With PBEsol on rescaled r2SCAN geometries, we obtain for Cl in an interstitial position in diniobium nitride (space group P-31m, No. 162) (lowest-energy site, Cl referenced to gas-phase Cl2) (remark: not checked against measurements; the lowest interstitial has a host atom off its site, which may take a high barrier to reach; in the undisturbed crystal it would dissolve less, bind to vacancies more strongly and perhaps move faster) a solution energy E_sol excluding zero-point energy of 3.40 eV and an energy of solution corrected for zero-point vibrations using r2SCAN frequencies of 3.45 eV.

With HSE06 on r2SCAN geometries, we obtain for an interstitial Ca atom in borosilicate glass with a B:Si ratio of 4:15 (defect charge 0, energetically preferred site of each cell, arithmetic mean over cells) (remark: not checked against measurements; the glass is a bond-switching model) a solution energy relative to an isolated Ca atom of -2.40 eV.

Calculations on an extra Al atom in amorphous GeSe (charge +3, Fermi level at mid-gap, mean over cells' lowest sites) with HSE06 on r2SCAN geometries (remark: not checked against measurements; a learned potential made the glass) yield a solution energy relative to an isolated Al atom of -3.53 eV.

With PBEsol on rescaled r2SCAN geometries, we obtain for B trapped at a vacancy in Nb (space group Im-3m) (B next to 11 Nb, including the vacancy's formation, B taken from α-rhombohedral B) (remark: not checked against measurements) a solution energy E_sol excluding zero-point energy of 1.40 eV.

With r2SCAN, we obtain for Pt on Al's site in OsAl (space group Pm-3m) (remark: not checked against measurements) a defect formation energy of dissolved Pt, chemical potentials fixed by bulk Pt and bulk Al of 1.86 eV.

With r2SCAN+rVV10 on rescaled r2SCAN geometries, we obtain for Br in an interstitial position in trinickel silicide (space group Pm-3m, No. 221) (most stable site, Br takes a site of Si and pushes that atom out, Br next to 10 Ni, one Si atom moved from its own site to a site of Ni, host Ni displaced off the lattice sites, Br taken from Br2 gas) (remark: not checked against measurements; the small cell strains the interstitial, raising its energy) a solution energy E_sol excluding zero-point energy of 7.72 eV and an energy of solution corrected for zero-point vibrations using r2SCAN frequencies of 7.74 eV.

Calculations on an excess W atom in non-crystalline Zr2Al2O7 (q = +1 e, Fermi level in mid-gap, arithmetic mean over the global-minimum sites of the cells) with HSE06 on r2SCAN geometries (remark: not checked against measurements; a learned potential made the glass) yield a solution energy relative to an isolated W atom of -4.29 eV.

Calculations on F trapped at a vacancy in Au (space group Fm-3m) (F next to 12 Au, including the vacancy's formation, F taken from F2 gas) with r2SCAN+rVV10 on rescaled r2SCAN geometries (remark: not checked against measurements; it has a very soft mode at the vacancy, so its vibrations are rough) yield an energy of solution corrected for zero-point vibrations using r2SCAN frequencies of -1.15 eV.

Calculations on one HF molecule in amorphous GeSe2 (at one cell's lowest site, centred 2.66 Å from the nearest atom of the undisturbed glass, closest contact H to Se 2.13 Å) with r2SCAN on r2SCAN+rVV10 geometries (remark: not checked against measurements; a learned potential made the glass) yield a ΔE_sol (free gas → dissolved state, negative if exothermic) of -0.31 eV.

With RPBE on r2SCAN geometries, we obtain for an Ir substitutional in tantalum (space group Im-3m, No. 229) (remark: not checked against measurements) a dissolution energy of Ir, referenced to bulk Ir of -1.80 eV.

With optB86b-vdW on r2SCAN geometries, we obtain for a K substitutional on Ni in nickel monosilicide (space group Pnma, No. 62) (remark: not checked against measurements) a defect formation energy of dissolved K, chemical potentials fixed by bulk K and bulk Ni of 6.85 eV.

Calculations on one triplet O2 molecule in amorphous TiO2 (at one cell's lowest site, centred 2 Å from the nearest atom of the undisturbed glass, closest contact O to O 2.34 Å) with r2SCAN+rVV10 (remark: not checked against measurements; a learned potential made the glass; the search can miss sites where the gas takes an electron or reacts) yield a ΔE_sol (free gas → dissolved state, negative if exothermic) of 0.76 eV and an E_sol(with ZPE) − E_sol(without ZPE) of 0.05 eV.

Calculations on F in an interstitial position in TaTiN2 (space group I4_1/amd, No. 141) (most stable site, F next to 1 Ti and 2 Ta and 4 N, host N displaced off the lattice sites, F taken from F2 gas) with r2SCAN (remark: not checked against measurements; the real crystal is probably full of vacancies, unlike this ideal one) yield a solution energy E_sol excluding zero-point energy of 1.09 eV and an E_sol (with ZPE) of 1.14 eV.

Calculations on interstitial La in Ta4N5 (space group I4/m) with r2SCAN (remark: not checked against measurements; it pushes an atom of Ta off its site) yield a dissolution energy of La, referenced to bulk La of 2.59 eV.

Calculations on a W substitutional on Al in purple plague (space group Fm-3m, No. 225) with PBEsol on r2SCAN geometries (remark: not checked against measurements) yield a defect formation energy of dissolved W, chemical potentials fixed by bulk W and bulk Al of 3.29 eV.

Calculations on a W substitutional on Sc in AlSc (space group Pm-3m, No. 221) with optB86b-vdW on r2SCAN geometries (remark: not checked against measurements) yield a defect formation energy of dissolved W, chemical potentials fixed by bulk W and bulk Sc of 2.31 eV.

Calculations on Pd on Mo's site in Mo3Al (space group Pm-3n) (rich limits set by the pure elements or spontaneous vacancies, ignoring other compounds) with r2SCAN (remark: not checked against measurements) yield a defect formation energy of dissolved Pd, Mo-rich chemical potentials, bulk Pd reference of 0.94 eV and a defect formation energy of dissolved Pd, Al-rich chemical potentials, bulk Pd reference of 0.60 eV.

With RPBE on r2SCAN geometries, we obtain for Rh in an interstitial position in pentatitanium trisilicide (space group P6_3/mcm, No. 193) (remark: not checked against measurements) a dissolution energy of Rh, referenced to bulk Rh of 0.34 eV.

Calculations on Li on Nb's site in NbN (space group P-6m2) (rich limits set by the pure elements or spontaneous vacancies, ignoring other compounds) with optB86b-vdW on r2SCAN geometries (remark: not checked against measurements) yield a defect formation energy of dissolved Li, Nb-rich chemical potentials, bulk Li reference of 2.27 eV and a defect formation energy of dissolved Li, N-rich chemical potentials, bulk Li reference of -0.40 eV.

Calculations on one Sb interstitial in phosphorus-doped silica glass with one P per eight Si (q = +3 e, Fermi level in mid-gap, arithmetic mean over the global-minimum sites of the cells) with HSE06 on r2SCAN geometries (remark: not checked against measurements; the glass is a bond-switching model) yield a solution energy relative to an isolated Sb atom of 2.94 eV.

Calculations on interstitial Cr in Ti2N (space group P42/mnm) with RPBE on r2SCAN geometries (remark: not checked against measurements) yield a dissolution energy of Cr, referenced to bulk Cr of 4.54 eV.

With optB86b-vdW on r2SCAN geometries, we obtain for Fe on Si's site in IrSi (space group Pnma) (remark: not checked against measurements) a defect formation energy of dissolved Fe, chemical potentials fixed by bulk Fe and bulk Si of 2.52 eV.

With RPBE on r2SCAN geometries, we obtain for a Bi substitutional on Ni in dinickel silicide (space group Pnma, No. 62) (lowest-energy inequivalent site, rich limits bounded by the elemental phases or spontaneous vacancy formation, competing compounds not considered) (remark: not checked against measurements) a defect formation energy of dissolved Bi, Ni-rich chemical potentials, bulk Bi reference of 5.20 eV and a defect formation energy of dissolved Bi, Si-rich chemical potentials, bulk Bi reference of 4.43 eV.

Calculations on an interstitial La in porous organosilicate glass (SiCOH) (methyl:Si ratio 2:3) (defect charge 0, energetically preferred site of each cell, arithmetic mean over cells) with DD-PBE0 on r2SCAN geometries (remark: not checked against measurements; the glass is a bond-switching model) yield a solution energy relative to an isolated La atom of -2.48 eV.

Calculations on an interstitial Au in organosilicate glass (SiCOH) with CH2 making up a quarter of the inter-silicon bridges (q = +2 e, Fermi level in mid-gap, arithmetic mean over the global-minimum sites of the cells) with HSE06 on r2SCAN geometries (remark: not checked against measurements; the glass is a bond-switching model; charge or spin leaves the guest in some cells; an electronic state is unsure) yield a solution energy relative to an isolated Au atom of 3.60 eV.

With HSE06 on r2SCAN geometries, we obtain for an extra Ag atom in amorphous SiOCN with 11% H (charge +1, Fermi level at mid-gap, mean over cells' lowest sites) (remark: not checked against measurements; the glass is a bond-switching model) a solution energy relative to an isolated Ag atom of -0.67 eV.

Calculations on Br bound to the N vacancy in molybdenum mononitride (space group Pnma, No. 62) (Br coordinated by 6 Mo and 8 N, vacancy formation energy included, Br from HBr releasing H2, removed N referenced to elemental N) with PBEsol on rescaled r2SCAN geometries (remark: not checked against measurements; the defect's cell may have distorted, which slightly raises its energy) yield a solution energy E_sol excluding zero-point energy of 6.75 eV and an energy of solution corrected for zero-point vibrations using r2SCAN frequencies of 6.78 eV.

With r2SCAN, we obtain for a Ga substitutional on Ru in ruthenium aluminide (space group Pm-3m, No. 221) (remark: not checked against measurements) a defect formation energy of dissolved Ga, chemical potentials fixed by bulk Ga and bulk Ru of 0.31 eV.

With r2SCAN+rVV10 on rescaled r2SCAN geometries, we obtain for B trapped at a vacancy of W in WC (space group P-6m2) (B next to 2 C, including the vacancy's formation, B taken from B2H6 with release of H2, removed W referred to the pure element) (remark: not checked against measurements) a solution energy E_sol excluding zero-point energy of 5.59 eV and an energy of solution corrected for zero-point vibrations using r2SCAN frequencies of 5.27 eV.

Calculations on Bi on N's site in HfN (space group Fm-3m) with PBEsol on r2SCAN geometries (remark: not checked against measurements) yield a defect formation energy of dissolved Bi, chemical potentials set by bulk Bi and N2 of 12.26 eV.

With optB86b-vdW on r2SCAN geometries, we obtain for a Cd substitutional on Zr in zirconium carbide (space group Fm-3m, No. 225) (remark: not checked against measurements) a defect formation energy of dissolved Cd, chemical potentials fixed by bulk Cd and bulk Zr of 6.93 eV.

Calculations on a Sb substitutional on Ti in titanium carbide (space group Fm-3m, No. 225) (chemical-potential range limited by precipitation of the pure elements or by vacancies forming spontaneously, without other compounds as competing phases) with RPBE on r2SCAN geometries (remark: not checked against measurements) yield a defect formation energy of dissolved Sb, Ti-rich chemical potentials, bulk Sb reference of 5.58 eV and a defect formation energy of dissolved Sb, C-rich chemical potentials, bulk Sb reference of 5.08 eV.